Crystal  Space group  Functional  Remark  Result  measured
MnFeSn2  P4/mmm  WC  not the ground state  net magnetization 0.89 μB per atom  -
Y2S3  Ia-3  r2SCAN meta-GGA  -  theoretical density 3.551 g/cm3; average nearest-neighbor distance ⟨dNN⟩ 2.734 angstrom; unit-cell edge length a 12.70 angstrom; ⟨d⟩ from the S site to its 4 NNs 2.743 angstrom  Y2S3 (monoclinic, P21/m): density = 3.87 g/cm³ (theoretical density)